Simulation summary

monoclinic La$_4$SiGeBr$_4$ (P2/m, No. 10); HSE06+D3; lattice constant a: 7.608 Å; lattice constant b: 4.398 Å; lattice constant c: 10.42 Å; density: 4.792 g/cm³; mean distance to the nearest neighbour: 3.065 Å; β of the conventional cell: 104.1 °